alpha-GeTe (space group R3m) / GGA-PBE / energy of formation -0.10 eV per atom [expt.: formation enthalpy = -32.64 kJ/mol (298 K)]
Zr2AlN (space group P63/mmc) / PET-OMAD-S (machine-learned potential) / energy of formation -1.22 eV per atom